Computed values

1. 4H-SiC, vanadium-for-Si substitution next to C on the Si site, 4H polytype, charge 0, spin 1/2, on the quasi-cubic site of Si and the quasi-cubic site of Si, about C1 symmetry, nucleus: C with 4 C at 1.62 to 1.67 Å, part of the defect, 3.07 Å from the atom with the most spin: PBEsol on HSE06 geometries isotropic HFCC for ¹³C 44.0 MHz, anisotropic ¹³C HFC A_aniso (A∥ = A_iso + 2A_aniso) 1.87 MHz, atomic spin population (Voronoi partitioning) 0.019 electrons
2. C (Fd-3m), Be on C's site next to Ge on C's site, charge -1, spin 1/2, about C3v symmetry, nucleus: C with 4 C at 1.54 to 1.56 Å, 4.22 Å from the atom with the most spin, mean of 3 alike: DD-PBE0 on HSE06 geometries isotropic HFCC for ¹³C 7.73 MHz, anisotropic ¹³C HFC A_aniso (A∥ = A_iso + 2A_aniso) 0.60 MHz, atomic spin population (Voronoi partitioning) 0.005 electrons